According to HSE06@PBE, a free-standing 2D crystal of boron nitride (BN) (space group P$\bar{6}$m2) (3 layers) has an EA of 0.8 eV. Experimentally, BN (cubic, F-43m) has an electron affinity of -0.3 eV.

According to DFT-PBE, a NbNaSeS(11$\bar{2}$0) slab (space group P$\bar{6}$m2) (8.5 Å film) has an EA of 3.3 eV.

According to DFT (r2SCAN), a rutile magnesium difluoride(001) slab (4.5 Å film) has an EA of 1.4 eV.

According to DFT (r2SCAN), a free-standing 2D crystal of PtTiSe$_2$STe (remark: doubtful) has an EA of 4.6 eV.

According to DFT (r2SCAN), the (111) surface of diamond cubic Si (space group Fd-3m) (15.7 Å film, hydrogen-capped) has an EA of 3.8 eV.

At the DFT (r2SCAN) level, a free-standing 2D crystal of Janus SnSSe (1 layer) (remark: doubtful) shows an EA of 5.4 eV.

At the HSEsol level, the neutral $\mathrm{Al_{Ga}}$ defect in a sheet of Al$_3$Ga$_2$InTe$_6$ (36-atom cell) (remark: doubtful) shows an EA of 3.3 eV.

According to revPBE, the (100) face of hafnium(IV) oxide (HfO$_2$) (space group P4$_2$/nmc) (7.2 Å film) has an EA of 1.8 eV. Experiment gives HfO2 (phase not stated) an electron affinity of 2.5 eV.